Within LAK ΔSCF on r2SCAN geometries, a Zn atom (neighbours O at 1.91, 1.97, 1.98, 2.16 and 2.47 Å; nearest metal In at 2.99 Å) in amorphous InGaZnO4 (cooled at 270 K/ps) (defect-free, quenched sample 1) (remark: not checked against measurements; a learned potential made the glass) is found to have a core-level Zn 2p binding-energy shift (relative to its element's mean in the defect-free film) of 0.32 eV.